| Crystal | Symmetry | Case | measured | Functional | Remark | Result |
|---|---|---|---|---|---|---|
| ordered GaP$_{0.5}$As$_{0.5}$ | P3m1 | (0001) biaxial strain, ε = +0.5% | unstrained GaP0.5As0.5 (alloy, F-43m): band gap = 2.05 eV | HSE06 | - | calculated band gap 1.6 eV |
| GaAl$_6$P$_6$As | R3m | - | - | revPBE0 | - | calculated smallest direct gap 3.484 eV |
| BiGa$_3$S$_2$Te$_4$ | R3m | - | - | HISS | - | calculated band gap 0.0 eV |
| SrLaGa4 | I-4m2 | - | - | PET-MAD-S 1.6 (machine-learned potential) | - | elastic constant C44 34.26 GPa; Poisson's ratio (Hill average) 0.243 |
| MoPt2-type WPt$_2$ | - | (001) biaxial strain, ε = +3% | - | PBEsol | - | density of states within about 0.2 eV of the Fermi level 0.571 states/eV per atom; mean Fermi velocity 5.430 10⁵ m/s; energy relative to the unstrained cell 49.78 meV/atom; mean in-plane stress, positive in tension 16.78 GPa |
| ZnCoP$_2$O$_7$ | P1 | - | - | SevenNet-l3i5 (machine-learned potential) | without LO-TO splitting | highest zone-center phonon frequency 1072 cm⁻¹ |
| CaMgVI$_6$ | P312 | biaxially strained by +2% in the (0001) plane, cell otherwise fixed | - | rVV10 | without LO-TO splitting | highest zone-center phonon frequency 207 cm⁻¹ |
| Mg$_2$YSbO$_6$ | R$\bar{3}$ | - | - | EV93 | - | mean electron effective mass 0.47 electron masses |
| Y$_3$GaSe$_2$ | Immm | (001) biaxial strain, ε = +2% | - | PBEsol | - | lowest optical phonon at the zone centre (negative if imaginary) 85.89 cm⁻¹ |
| RbClF6 | R-3m | - | - | optB88-vdW | - | elastic constant C33 72.56 GPa; elastic constant C44 10.16 GPa; Poisson's ratio (Hill average) 0.302; longitudinal speed of sound in a polycrystal 4.331 km/s; transverse speed of sound in a polycrystal 2.309 km/s; elastic Debye temperature 309.2 K |
| BaPbW$_2$O$_6$ | Fm$\bar{3}$m | - | - | AM05 | doubtful: the cell and its end members may not have kept one structure | energy of mixing from BaWO3 and PbWO3 in the Pm-3m structure 1.852 meV/atom |
| CsRb$_2$MgBr$_5$ | Immm | (100) biaxial strain, ε = +1.5% | - | PBEsol | - | volume 37 Å³ per atom |